First-principles data

formula	method	hole barrier from ThOS into Ba$_{2}$SnO$_{4}$ [eV]	electron barrier from Ba$_{2}$SnO$_{4}$ into ThOS [eV]
tetragonal ThOS(001)/tetragonal Ba$_{2}$SnO$_{4}$(001) interface	r2SCAN+rVV10 with HSE06 band edges	-0.633	-3.21